First-principles data

DFT (r2SCAN) predicts that hexagonal CaIrIn [P-62m, no. 189] has a N(E_F) of 0.38 per eV per atom.